At the DFT (PBEsol) level, Ni₅AgSn₂ in Amm2 shows a density of states within about 0.2 eV of the Fermi level of 0.612 states/eV per atom, a shear modulus (Hill average) of 57.46 GPa, a Young's modulus (Hill average) of 155.1 GPa, a Poisson's ratio (Hill average) of 0.349, a longitudinal speed of sound in a polycrystal of 4.995 km/s and a transverse speed of sound in a polycrystal of 2.402 km/s. According to DFT (PBEsol), MgZn3S2Se2 in R3m has a lowest optical phonon at the zone centre (negative if imaginary) of 43.45 cm⁻¹, a mean electronic relative permittivity of 6.103, a long-wavelength refractive index (mean over directions) of 2.470 and a birefringence (extraordinary less ordinary index) of -0.019. At the DFT (PBEsol) level, RbK2CuSe2 in I4/mmm (remark: doubtful) shows a hole mass (harmonic mean over directions) of 3.538 m_e. According to HSE06 hybrid DFT, Sn₈GeSi in I4̄ has a volume of 32 Å³ per atom. According to HSE06 hybrid DFT, NiCu₅ in P6̄m2 (remark: doubtful: it includes the strain energy of another functional's geometry) has an energy of formation of 0.1 eV per atom. At the TASK level, NaLi₂MoF₆ in R3̄ (under uniaxial strain of +3% in the [0001] direction) shows a largest spin moment on one atom of 2.715 μB. According to SevenNet-0 (machine-learned potential), TaS₂F in Imma has a lowest optical phonon at the zone centre (negative if imaginary) of -197.4 cm⁻¹. At the HISS level, Ag₅Al in P4/mmm shows a theoretical band gap of 0.0 eV. According to DFT (PBEsol), Ca₄Cu₄SbAs₃ in I4mm (at 5 GPa) has a lowest optical phonon at the zone centre (negative if imaginary) of 73.88 cm⁻¹. According to evGW0@PBEsol, In2AlN3 in I-4m2 has a theoretical band gap of 1.2 eV. At the DFT-LDA level, NaAgC₂N₂ in R3̄m shows a theoretical band gap of 2.3 eV. According to TM, RbKAu₂C₄ in I4/mmm has a volume of 24 Å³ per atom. According to r2SCAN meta-GGA, Rb₂ScInIBr₅ in P1 has a mean distance from Br to its nearest neighbour of 2.645 Å. According to optB88-vdW, V₂Mo in I4/mmm has a density of states within about 0.2 eV of the Fermi level of 1.179 states/eV per atom and a mean Fermi velocity of 4.037 10⁵ m/s. At the HSE06 hybrid DFT level, BaMgPH in P3m1 shows a theoretical band gap of 2.6 eV. At the HSE06 hybrid DFT level, lanthanum tantalate in I4₁/a ((001) biaxial strain, ε = +1.2%) shows a strain normal to the (001) plane of -0.983 %. According to vdW-DF2, Ba₃Ti₂O₇ in Fmm2 has a theoretical band gap of 2.4 eV. At the r2SCAN meta-GGA level, TaNbCo₂Ge₂ in P4̄m2 shows a highest zone-centre vibration of the computed cell of 317.9 cm⁻¹ and an energy of mixing from NbCoGe and TaCoGe in the F-43m structure of -0.335 meV/atom. At the PET-MAD-S 1.6 (machine-learned potential) level, PbSnSSe in R3̄m ((0001) biaxial strain, ε = -1%) (remark: without LO-TO splitting) shows a top optical phonon of 222 cm⁻¹. According to r2SCAN meta-GGA, GaSiO₃ in P3̄1m ([0001]–[112̄0] shear strain: +2.25%) has a theoretical smallest direct gap of 4.566 eV. At the PET-OMat-S (machine-learned potential) level, B₄P₃Sb in Amm2 (+1.5% uniaxial deformation along [100], cell otherwise fixed) shows an energy relative to the unstrained cell of 2.602 meV/atom and a uniaxial stress, positive in tension of 4.088 GPa. At the PET-OMat-S (machine-learned potential) level, In₄GaP₃As₂ in Imm2 shows a bulk modulus of 56 GPa. At the r2SCAN meta-GGA level, In₂B₄As₃Bi₃ in P3m1 shows a density of 7.061 g/cm³, a mean distance to the nearest neighbour of 2.314 Å, a lattice constant a of 3.942 Å, a lattice constant c of 19.66 Å and a mean distance from the Bi site to its first shell of neighbours of 2.402 Å. At the r²SCAN+rVV10 level, CsRbAgSb in P2₁/m (remark: doubtful) shows a mean electron mass of 0.43 electron masses.